Simulation summary

r²SCAN run on Ru at the Σ5 symmetric tilt GB in bcc Mo with boundary plane (310) and tilt axis [001], solute in place of Mo, solute density per area 1.27 nm⁻² finished: shortest ruthenium-molybdenum distance = 2.50 angstrom, q_Bader(Ru solute) = -0.82 e, additional expansion perpendicular to the boundary plane vs. the clean boundary = -0.02 angstrom